First-principles data

Compound, Space group, Theory, net magnetic moment μ [Bohr magnetons per atom]
SrSn₃S₄, Pm, r²SCAN, 0.00
PdCd, P4/mmm, r²SCAN+rVV10, 0.00
thorium tellurite (Th(TeO₃)₂), P2₁/c, r²SCAN, 0.00
double perovskite Ca₂AlNbO₆, -, r²SCAN, 0.00